compound	symmetry	theory	calculated E_gap [eV]
KBC9N3F5	P21/c	HSE06	5.34
K2SrNpCl8	P2/m	HSE06	2.35
AlTaO4	Cmmm	HSE06	3.49
Zr2FeAl3	P63/mmc	r2SCAN	0.00
LiCo(PO4)F	P-1	r²SCAN+U	1.59
K3ThPa2O9	P-3m1	r2SCAN	0.00
Sc5Mg2Pd2Ga	P4/mbm	r2SCAN	0.00
BaCa2MgNi	P4/mmm	r2SCAN	0.00